Compound; Space group; System; Theory; Result
Lu3TaO7; C2221; -; r²SCAN; V/N 13 Å^3/atom
NaHF(BF4); Pc; -; HSE; calculated VBM–CBM gap 10.1 eV
collapsed tetragonal CaFe2As2; -; non-spin-polarized; r²SCAN; "modulus of elasticity in shear 64 GPa; tensile modulus 156 GPa"
KBe2H5; C2; -; DD-RSH-CAM; calculated DD-RSH-CAM direct–fundamental gap difference Eg,dir − Eg 0.79 eV